DFT results

compound	space group	system	functional	remark	result
interstitially incorporated Sb in amorphous La2O3	-	q = +1 e, Fermi level in mid-gap, arithmetic mean over the global-minimum sites of the cells	r2SCAN+rVV10 on r2SCAN geometries	not checked against measurements; a learned potential made the glass; the glass settled further in some cells	solution energy relative to bulk Sb -0.08 eV; insertion energy relative to an isolated Sb atom -2.87 eV
orthorhombic TiSi (titanium silicide)	Pnma, #62	Cr diffusing by the vacancy mechanism, on the Ti site, paired with a V_Ti, axes b < c < a, rich limits from the pure elements or spontaneous vacancy formation, competing phases ignored	RPBE on r2SCAN geometries	the same calculation in r2SCAN missed its lab check; diffusion in real samples may be far faster	Ti-rich activation energy for diffusion via equilibrium vacancies 5.83 eV; Si-rich activation energy for diffusion via equilibrium vacancies 4.35 eV
zinc-blende GaAs	-	Co(i) center, defect charge +1, spin magnetic moment 2 μB	DFT (PBEsol)	-	interatomic separation r(Co-Ga) for the 4 Ga atoms closest to Co 2.55 angstrom; harmonic cobalt–gallium stretch constant for the 4 closest gallium atoms 2.2 eV/Å²; interatomic separation r(Co-As) for the 6 As atoms closest to Co 2.82 angstrom; harmonic cobalt–arsenic stretch constant for the 6 closest arsenic atoms 0.5 eV/Å²
HfC	Fm-3m	in shear on (111) along [11-2], other stresses relaxed	r2SCAN meta-GGA	past the first instability in r2SCAN	E_strain at shear strain γ = 21% 343.1 meV/atom; E_strain at shear strain γ = 24.5% 457.9 meV/atom; E_strain at shear strain γ = 28% 584.0 meV/atom; E_strain at shear strain γ = 31.5% 719.9 meV/atom; E_strain at shear strain γ = 35% 863.0 meV/atom; E_strain at shear strain γ = 38.5% 1011.1 meV/atom
β-Ga2O3	C2/m, #12	(Mg(Ga)–Si(Ga)) defect complex, most stable geometry for each charge state	HSEsol	the supercell may bias an open shell's anisotropy; not checked against measurements	rate of change of the formation energy with equibiaxial tensile strain in (001), charge +1, Fermi level at the top of the valence band 0 meV/%; strain derivative of the defect formation energy under uniaxial tension along [100], charge state +1, Fermi level at the VBM -7 meV/%
rutile SnO2(110) fluorinated to a coverage of 9.3 F atoms/nm²	-	reaction Sn* + F* + HBr(g) → SnBr* + HF(g) at a top Sn atom (originally bonded to 5 O and 1 F), 1.29 nm² slab cell	HSE06-D3(BJ)//r2SCAN+rVV10	not checked against measurements; sensitive to the slab's thickness	ligand uptake energy (negative = exothermic) -0.58 eV
the aqueous reaction HF + SiH2(OH)(GeH3) → SiH2F(GeH3) + H2O	-	undissociated molecules at 1 mol/L in pure water, no explicit solvent	ωB97M-V/SMD//B3LYP-D4	checked against only a few measurements; the continuum hydrates HF too weakly	reaction free energy at 25 °C -31.9 kJ/mol; ΔE_rxn (electronic) -41.3 kJ/mol
monoclinic ZrO2	P21/c, #14	(La(Zr)–Si(Zr)) defect complex, charge 0, spin 1/2, about C1 symmetry, nucleus: O with 3 Zr at 2.03 to 2.14 Å, 2.66 Å from the atom with the most spin	r2SCAN on HSE06 geometries	a lower, rearranged state exists	oxygen-17 quadrupole coupling constant (QCC) -0.43 MHz; ∫(ρ↑ − ρ↓) dV over the atom's Voronoi cell 0.048 electrons
hexagonal AlN (aluminum nitride)	P63mc, #186	interstitial Mg at the core of the pure screw threading dislocation with b = [0001], b = [0001], line direction [0001], lowest-energy core found, one defect every 10.0 Å along the line	dielectric-dependent r2SCAN hybrid on r2SCAN geometries	the same calculation in r2SCAN missed its lab check in Si; the core shifts or is rebuilt, so it depends on the defects' spacing	defect–dislocation binding energy at midgap EF, q = 0 at the core and q = +2 in the bulk, positive for attraction 6.10 eV
single nickel adatom at the B-type step edge, with its triangular microfacet, on magnesium (0001)	-	-	r2SCAN+rVV10	the adatom is metastable, as it's lower once it enters or rearranges the surface	dNN(Mg) at the step foot 2.37 angstrom; Hirshfeld local magnetic moment magnitude at the bottom of the step 0.00 μ_B
monoclinic HfO2	-	(N(O)–Y(Hf)) defect complex, most stable geometry for each charge state	HSE06 hybrid DFT	not checked against measurements	E_f(strained) − E_f(unstrained) for q = +4 at EF = E_VBM, hydrostatic ΔV/V0 = -1.5% 320 meV; E_f(strained) − E_f(unstrained) for q = +4 at EF = E_VBM, hydrostatic ΔV/V0 = +1.5% -366 meV; formation energy at -2% (001) biaxial strain relative to the unstrained crystal, charge state +4, Fermi level at the valence band maximum 139 meV; formation energy at +2% (001) biaxial strain relative to the unstrained crystal, charge state +4, Fermi level at the valence band maximum -497 meV; ΔE^f (q = +4, EF = Ev, σ ∥ [100], ε = -1%) 40 meV; ΔE^f (q = +4, EF = Ev, σ ∥ [100], ε = +1%) -57 meV
α-quartz SiO2(0001) with 9.7 geminal silanols per nm², after 6.3 exchanges per nm² of OH for Cl	-	one impact of a neutral 50 eV Ar atom, incident along the normal, aimed at a point 0.1 Å from the highest Si atom, on a line that passes 1.97 Å from Cl 2.7 Å above the top and 1.32 Å from H 1.7 Å above the top, slab at 0 K	r2SCAN+rVV10 on r2SCAN geometries	not checked against measurements; a longer run might end differently; one trajectory, not a mean	total-energy difference, final state (relaxed slab, departed species at rest) minus initial state (undisturbed slab, free projectile) 3.58 eV
Ga(C2H5)(OH)2 + H2O → Ga(OH)3 + C2H6 (gas-phase protonolysis)	-	-	PW6B95-D3(BJ)//ωB97X-D3(BJ)	-	molar reaction enthalpy ΔrH at T = 298 K -63.7 kJ/mol
initially bare 4H-SiC(11-20), after adsorbing 18.6 Cl per nm²	-	reaction Cl(g) → Cl(surface), 1.07 nm² cell	rev-vdW-DF2//r2SCAN+rVV10	r2SCAN+rVV10 missed its lab check on metals; a rebuilt layer, which a real surface needn't reach	average reaction energy from zero to this coverage -2.87 eV
Si(OSiH3)(OH)2–OSiH3 + H3O⁺(aq) (Si–O acid hydrolysis, SiO2 cluster model)	-	4 additional explicit H₂O, etchant at 1 mol L⁻¹, associative reaction path	r2SCAN-D4/SMD//B3LYP-D4	this method missed its lab check; in ωB97M-V/SMD it lies below a neighboring minimum, so is no barrier from that side; probably too high, as the hydronium must stay beside the bond	relative Gibbs energy of TS1 (Si-O formation, 25 °C, separated reactants taken as zero) 67.5 kJ/mol; G_rel of the 2nd TS (H transfer, 25 °C, reference: reactants at infinite separation) 69.1 kJ/mol; Gibbs free energy of the third transition state (Si–O cleavage with 2 H transfers) relative to the separated reactants at 25 °C 74.1 kJ/mol
θ-Al2O3	-	H(i) center, charge +1, Cs symmetry, local vibrational mode: the 2nd highest of 2, a bend or wag of H across its bond to O	PBEsol at r2SCAN's lattice	-	harmonic frequency ω 1050 cm^-1
reaction SiH2I2* → SiH2I* + I* on Si-terminated PtSi(011) (axes b < a < c) precovered with 4.4 PF3 per nm²	-	slab cell with a surface area of 1.58 nm²	harmonic transition-state theory on rev-vdW-DF2	this method missed its lab check on clean surfaces' barriers; the layer has a lower arrangement that the search missed; the surface itself rearranges; the layer rearranges into a higher form than its reference, and a lower one may exist; the search may have missed a lower arrangement of the layer	log10 k_fwd (s⁻¹) at 200 °C 5.8; log10 k_fwd (s⁻¹) at 300 °C 6.9; log10 k_fwd (s⁻¹) at 400 °C 7.7
amorphous InGaZnO4 quenched at 270 K/ps	-	In atom (neighbours O at 2.07, 2.12, 2.17, 2.18 and 2.20 Å; nearest metal In at 3.29 Å; 6.44 Å from the defect) at an O vacancy holding one H (charge 0; as H on metal; the missing O was bonded to 2 In and 1 Zn; nearest metals In at 2.0 Å, Zn at 2.1 Å, In at 2.6 Å, Ga at 3.2 Å and Ga at 3.3 Å)	r2SCAN meta-GGA	not checked against measurements; a learned potential made the glass; it may ionize in a larger cell; this method's Ga and In couplings were 30 to 70% too small in two measured radicals; the isotropic part lacks core polarization; this form is never the stable one in HSE06	isotropic part of the ¹¹⁵In hyperfine tensor 266 MHz; principal value of A(¹¹⁵In) with the smallest magnitude 263 MHz; ¹¹⁵In A-tensor principal value (middle by absolute value) 263 MHz; ¹¹⁵In HFCC (largest-magnitude principal component) 271 MHz
Zr diffusion in fcc Al along the Σ3 (111) symmetric tilt grain boundary with tilt axis [1-10]	-	-	r2SCAN meta-GGA	this method missed its lab check	energy of Zr in the substitutional position above its ground-state configuration there 0.00 eV; energy difference between the substitutional Zr–vacancy pair on Al sites and the most stable state of Zr there 0.47 eV
monolayer of ZrSe2 atop a polar Al2Se3 monolayer isostructural with α-In2Se3	-	(1×1)/(1×1) cell, lattice mismatch taken up by the polar layer, its dipole and fourfold-coordinated side facing ZrSe2	HSE06-D3(BJ) on r2SCAN+rVV10 geometries	not checked against measurements	voltage of the top-side vacuum with respect to the bottom-side vacuum 1.862 V
zinc-blende ZnSe	F-43m, #216	Vac(Zn) center, charge -2, atom: Se with 3 Zn at 2.38 Å, 2.3 Å from the defect	HSE06 ΔSCF on r2SCAN geometries	such values missed their lab check, which had only other elements	binding-energy shift of the Se 3d photoemission peak from its position in the defect-free material -1.40 eV
the reaction Ir(CH2CHCHCH2)(Cp)* + O* → Ir(CH2CHCHCH2)* + cyclo[CH(O)CHCHCHCH]* on Ir(100)	-	-	RPBE//rev-vdW-DF2	the path may rise further; only an estimate, as no saddle converged	activation energy Ea (reference: reactants adsorbed separately) 0.36 eV
H at the Σ13 (510)[001] symmetric tilt grain boundary in bcc W	-	one solute atom per 0.77 nm²	DFT (PBEsol)	the same calculation in r2SCAN missed its lab check	impurity segregation energy at the preferred site with respect to an interstitial position in bulk W (negative = exothermic) -1.28 eV
(2×1)-reconstructed Si(100) surface with each dimer atom capped by one F	-	C atom (bonded to 3 H and Al; C-Al 1.97 Å; one of 2 alike) of intact adsorbed AlMe3, coverage = 0.85/nm2	HSE06 ΔSCF on r2SCAN+rVV10 geometries	not checked against measurements; at best metastable, as a reacted form is lower	C 1s XPS chemical shift vs. gas-phase Al(CH3)3 (its C bonded to 3 H and Al) -1.23 eV
ZrSi2	Cmcm	Na on Si's site, the lowest of the inequivalent sites	PBEsol on r2SCAN geometries	not checked against measurements	defect formation energy of dissolved Na, chemical potentials fixed by bulk Na and bulk Si 2.09 eV
W substituting for Hf near the interface of amorphous HfO2 on single-layer WS2	-	2.3 Å from interface 1 in a-HfO2, coordinated by 6 O	HSE06+D3(BJ)	one site in one model; this method missed its lab check	a_iso (183W, atom with the most spin, q = +1) 10.6 MHz
hydroxylated anatase TiO2 (001) facet with 4.7 singly coordinated OH groups per nm²	-	surface O atom (bonded to H and 2 Ti; 1.2 Å below the adsorbate-free surface's top heavy atom) beside reacted NF3 (split into NO (with O from the slab, with no bond to the surface) and 3 × F (on Ti)), coverage = 0.78/nm2	HSE06 ΔSCF on r2SCAN+rVV10 geometries	its lab check passed, but had no case like this; the real surface's full reconstruction is left out; other products may be lower	binding energy Eb of the oxygen 1s level with respect to the vacuum level of the surface without adsorbates (calibrated to one measured line) 537.26 eV; O 1s CLS relative to the substrate component 1.51 eV
HfZrO4	Pc	W on Hf's site next to interstitial H, net spin 2 μB at charge +1 and 1 μB at charge 0, in a metastable form at charge +1	DD-r2SCAN	a lower electronic state was found; from an extrapolated curve; such values missed their lab check	relaxation energy in charge state 0, from the equilibrium geometry of charge state +1 2.24 eV
amorphous Ga-Zn oxide (Ga:Zn = 2:1)	-	Zn atom (bonded to 4 O; 3.87 Å from the defect) at an O vacancy (charge 0; the missing O was bonded to 2 Ga and 1 Zn; nearest metals Ga at 1.5 Å, Ga at 1.6 Å, Zn at 1.6 Å, Zn at 3.7 Å and Ga at 3.8 Å)	HSE06 on r2SCAN geometries	such values missed their lab check; a learned potential made the glass; the sign means little, as η is near 1	⁶⁷Zn NMR quadrupolar coupling parameter C_Q -21.5 MHz
first transition state in the aqueous cleavage of the Si-O bond of Si(OH)3-OH by water (helped by H2SO4)	-	3 further explicit waters, etchant at 1 mol/L, its parts already together, associative path; at this point: Si-O forms and H transfer	ωB97M-V/SMD//B3LYP-D4	-	WBI(Si–O_leaving) 0.52; IAO net charge q(Si) of the central atom 1.91 e; leaving-oxygen IAO charge -0.73 e; forming-bond Si–O Wiberg index 0.22
C2H2 adsorbed on Al/Cu-terminated θ-CuAl2(101)	-	-	r2SCAN+rVV10//rev-vdW-DF2	the same calculation in rev-vdW-DF2 missed its lab check on binding energies	ΔG_ads (harmonic approximation, 200 °C, 10 Pa) -0.98 eV; ΔG_ads (harmonic approximation, 300 °C, 10 Pa) -0.72 eV; ΔG_ads (harmonic approximation, 400 °C, 10 Pa) -0.47 eV
an extra Cl atom in amorphous W64B20N16	-	in one cell, at the most stable site, with nearby atoms W 2.45, W 2.49, W 2.66, W 2.73, N 2.77, N 2.81, N 2.81, N 2.82, W 2.93, W 3.09 Å away, without zero-point energy	PBEsol on rescaled r2SCAN geometries	not checked against measurements; a most stable site has a host atom moved to another place, and a lower one may have been missed; a learned potential made the glass	energy of solution per solute atom at the most favorable site with respect to gas-phase Cl2 0.45 eV